BaPtAs2 (space group P2/m) was studied in r2SCAN+rVV10, where its states at the Fermi level per eV per atom of its element (Ba 5d) equals 0.12, its states at the Fermi level per eV per atom of its element (Pt 5d) equals 0.045, its states at the Fermi level per eV per atom of its element (As 4s) equals 0.014 and its states at the Fermi level per eV per atom of its element (As 4p) equals 0.096.